First-principles data

| compound | space group | case | theory | remark | result |
|---|---|---|---|---|---|
| TaCrN2 | P-6, No. 174 | - | PBE | doubtful | largest atomic spin magnetic moment 1.526 Bohr magnetons |
| Cu2InAl3 | Fmm2 | +1.5% shear strain between [001] and [010] | AM05 | - | density of states N(E) averaged over approximately EF ± 0.2 eV 0.339 states/eV per atom; strain-induced change in total energy 0.469 meV atom⁻¹; σ_shear 0.677 GPa |